First-principles data

orthorhombic GaAlTiCd (space group Pmmm), 1:1 superlattice by rev-vdW-DF2 → formation energy -0.24 eV/atom
orthorhombic Zn₂CuLaSi (space group Imm2) by SOGGA → formation energy -0.46 eV/atom
tetragonal In₆AuAgLa₂ (space group P4mm), 1:1 superlattice by r²SCAN → formation energy -0.55 eV/atom
orthorhombic PbPt₅ (space group Cmmm) by PBEsol → formation energy 0.00 eV/atom
orthorhombic IrCoTa (space group Pmma), 2:2 superlattice by PET-OMat-S (machine-learned potential) → formation energy -0.42 eV/atom
monoclinic NbMgCaN₃ (space group C2) by MS-B86bl (remark: doubtful: it includes the strain energy of another functional's geometry) → formation energy -0.94 eV/atom
monoclinic Cu₄Pt₃Pd₃ (space group P2/m), 1:1 superlattice by MACE-MPA-0 (machine-learned potential) → formation energy -0.05 eV/atom
monoclinic ScCdMgN (space group P2/m), 3:3 superlattice by r2SCAN+D3(BJ) → formation energy -0.06 eV/atom